- MgS2O7 (P-1), Sb substituting for Mg (site 1 of 2), 16.7% Sb: DFT (r2SCAN) net spin moment of the cell 1 μB, largest spin moment on one atom 0.286 μB
- La3MnGaS7 (P63), neutral O interstitial, 24-atom cell: DFT (LDA) (remark: not the ground state) net spin moment of the cell 10 μB, largest spin moment on one atom 4.529 μB
- Bi₂Se₃O₁₀ (C2/c, no. 15), point defect Te_Bi, 1 in 4: MS1 net spin moment of the cell 0.999 μB, largest spin moment on one atom 0.434 μB
- Ga₅AlN₆ (Pm, no. 6), point defect V_Ga⁰ (site 5 of 5), 24-atom cell: DFT (r2SCAN) net spin moment of the cell 3 μB, largest spin moment on one atom 0.630 μB
- MgZn₂O₃ (Pm, no. 6), point defect V_Mg⁰ (site 2 of 2), 24-atom cell: DFT (PBEsol) net spin moment of the cell 1.999 μB, largest spin moment on one atom 0.375 μB
- Mg2CdZn4O7 (R3m), neutral Zn vacancy (site 3 of 4), 42-atom cell: DFT (r2SCAN) net spin moment of the cell 1.999 μB, largest spin moment on one atom 0.359 μB
- Ca₂MoN₃ (P1̄, no. 2), point defect C_N (site 2 of 3), 1 in 18: DFT (PBEsol) net spin moment of the cell 1 μB, largest spin moment on one atom 0.148 μB
- orthorhombic calcium zirconate (Pnma, no. 62), point defect Rh_Ca, 1 in 8: DFT (LDA) net spin moment of the cell 3 μB, largest spin moment on one atom 2.166 μB